{"compound": "initially bare α-Al2O3(1-102), after replacing 6.6 O per nm² by 2 Br each", "system": "1.22 nm² cell", "method": "r2SCAN+rVV10", "remark": "a rebuilt layer, which a real surface needn't reach; from a provisional projection", "mean Br-Al ICOHP (added Br bonded to 1 Al) [eV]": -6.94, "mean Br-Al bond order ICOBI (added Br bonded to 1 Al)": 0.94}